Simulation summary

Crystal; Symmetry; Functional; net magnetization [μB/atom]
Os₂Al₂Si; I4/mmm; r²SCAN; 0.00